| formula | case | method | La–sulfuryl O bond length [Å] | distance from La to the nearest coordinated water oxygen [Å] | max. lanthanum–water bond length r(La–Ow) [Å] |
|---|---|---|---|---|---|
| La(SO₄)(H₂O)₈⁺ (aq) | capped square antiprismatic, singlet, ligand bound by 1 sulfuryl O; ligand, in any protonation state: sulfate | B3LYP-D4/C-PCM with no outer waters | 2.635 | 2.623 | 2.676 |